- Si<sub>4</sub>O<sub>5</sub>N<sub>2</sub>/Si(001), Si dangling bond (backed by three Si, a centre of the Pb family) with B in place of the Si near the interface, 0.9 Å deep in Si, measured from interface 1: hybrid DFT (HSE06) (remark: one site in one model; this method missed its lab check) thermodynamic charge-state transition energy (0/-1) from the top of the silicon valence band 0.75 eV
- a-InGaZnO<sub>4</sub> terminated by OH at an areal density of 6.9 nm⁻², band of the O-H stretch of hydrogen-bonded OH bonded to two Zn (one mode per cell) at the reacting site before the step O-H* + O-WF5* → (O)2WF4* + HF (earlier: WF6 binds at O-H and loses F as HF), 1.2 nm² surface cell: DFT-PBEsol (remark: not checked against measurements; one small patch, and a learned potential made the glass) integrated IR absorption intensity per cell, polarised along the surface normal 110 km/mol